Calculated properties

formula, system, theory, remark, result
Al(CH3)3 adsorbed on Al-terminated θ-CuAl2(001) precovered with 1.6 dmap per nm², "1.83 nm² cell, dmap: 1-dimethylamino-2-propoxide", rev-vdW-DF2, this method missed its lab check on clean surfaces, chemisorption or physisorption energy (negative if bound) -0.90 eV
amorphous Si3N4 with 4.3 NH2 and 4.3 NH per nm², "reaction N-H* + Ru(C6H6)(chd) → N-Ru(chd)(C6H6·H)* (Ru(C6H6)(chd) = (benzene)(1,3-cyclohexadiene)ruthenium), 1.16 nm² cell", optB88-vdW//r²SCAN+rVV10, not checked against measurements; its edge-sharing tetrahedra may be unusually reactive; one patch of a glass that a learned potential made; the slab has a lower form, "energy of the adsorbed products relative to the separated reactants, with surface annealing 0.29 eV"
"adsorbed layer of atomic chlorine on NiSi(010) (Ni/Si-terminated, cell axes b < a < c)", 1.16 nm² surface supercell, rev-vdW-DF2, the surface itself rearranges; at best metastable in rev-vdW-DF2, work function at an adsorbate density of 12.1 nm⁻² 5.83 eV; average net Bader charge on each adsorbate at 12.1 nm^-2 -0.59 e
Pca2₁ Hf₀.₅Zr₀.₅O₂ with Lu on 6.25% and Ta on 6.25% of the cation sites, "unstressed, disorder represented by a single Hf₁₄Zr₁₄Lu₂Ta₂O₆₄ quasirandom cell", r²SCAN+rVV10, -, average transverse effective charge Z*_T of Lu 3.91 e; average transverse effective charge Z*_T of Hf 5.26 e; average transverse effective charge Z*_T of Zr 5.34 e; average transverse effective charge Z*_T of Ta 6.24 e; average transverse effective charge Z*_T of O -2.64 e
CH₂NH* → CHNH* + H* on Mo(111), -, r²SCAN+rVV10//rev-vdW-DF2, the same calculation in rev-vdW-DF2 missed its lab check, "forward barrier E_a,fwd, referenced to the adsorbed reactant 0.57 eV; transition-state energy relative to the gas-phase reactant -2.05 eV"
gaseous MoOClI⁺, "doublet, cation of: chloroiodooxomolybdenum", ωB97X-D3(BJ), -, stockholder (Hirshfeld) charge on Mo 0.92 e; stockholder (Hirshfeld) charge on O -0.17 e; stockholder (Hirshfeld) charge on Cl 0.02 e; stockholder (Hirshfeld) charge on I 0.23 e; unpaired spin population on molybdenum from Hirshfeld analysis 0.93; unpaired spin population on oxygen from Hirshfeld analysis -0.03
the reaction CpH* → (Cp)* + H* on Rh(111), -, harmonic transition-state theory on r²SCAN+rVV10//rev-vdW-DF2, the same calculation in rev-vdW-DF2 missed its lab check on barriers; the slab's lower magnetic state isn't used, "log₁₀ of the forward rate constant k_f (s⁻¹) at 200 °C 11.7; log₁₀ of the forward rate constant k_f (s⁻¹) at 300 °C 12.0; log₁₀ of the forward rate constant k_f (s⁻¹) at 400 °C 12.2; log₁₀(k_−1/s⁻¹), reverse step, per site with θ = 1 for each reacting adsorbate, T = 300 °C 4.6; log10 of the reaction probability per gas-surface collision at 300 °C 0.0"
α-cristobalite SiO₂(101) surface with a single-silanol density of 4.9 nm⁻², "reaction O-AlMe(OiPr)* → O-AlHMe* + Me2C=O (β-hydride elimination; following O-H* + AlMe2(OiPr) → O-AlMe(OiPr)* + CH4; the grafted Al is bonded to one O and one OH of the surface), surface cell area 1.63 nm²", transition-state theory on ωB97M-V//r²SCAN+rVV10, not checked against measurements; a higher saddle may lie on the way; the products lie above the transition state, log10 k (k in s⁻¹) at 100 °C -18.4; log10 k (k in s⁻¹) at 200 °C -11.6; log10 k (k in s⁻¹) at 300 °C -7.2; log10 k (k in s⁻¹) at 400 °C -4.1
wurtzite GaN with In on 16.7% of the cation sites, "(0001) film at -2% biaxial strain, one quasi-random Ga40In8N48 cell", GGA-PBEsol, not checked against measurements, "thickness-extensional coupling factor squared, k_t² 0.9 %"
the reaction MoOBr3* → MoBr3* + O* on Si-terminated Mo3Si(110), -, harmonic transition-state theory on optB88-vdW//rev-vdW-DF2, the same calculation in rev-vdW-DF2 missed its lab check on barriers, "log₁₀ of the forward rate constant k_f (s⁻¹) at 200 °C 4.5; log₁₀ of the forward rate constant k_f (s⁻¹) at 300 °C 6.1; log₁₀ of the forward rate constant k_f (s⁻¹) at 400 °C 7.2; log₁₀(k_−1/s⁻¹), reverse step, per site with θ = 1 for each reacting adsorbate, T = 300 °C 4.4"
"adsorbed GeH₄ on the hydroxylated (1̄11) surface of monoclinic ZrO₂, with 4.5 bridging OH groups per nm²", "adsorbed as the whole molecule, 0.75 per square nanometre", r²SCAN+rVV10, -, slab deformation energy 0.01 eV; adsorbate contribution to the deformation energy 0.01 eV; interaction energy of the deformed adsorbate and surface -0.43 eV; nonlocal vdW term of the adsorption energy -0.21 eV; ΔZPE of adsorption 0.04 eV; highest harmonic wavenumber of the adsorbate 2206 1/cm
In₂O₃ in the amorphous state, "O atom (bonded to 4 In; 2.48 Å from the defect) at an O vacancy (charge +2; the missing O was bonded to 4 In; nearest metals In at 2.0 Å, In at 2.4 Å, In at 2.5 Å, In at 2.7 Å and In at 3.2 Å)", LAK on r²SCAN geometries, "such values missed their lab check; a learned potential made the glass; includes a lasting rearrangement of the glass; the sign means little, as η is near 1", C_Q (e²qQ/h) of ¹⁷O 1.10 MHz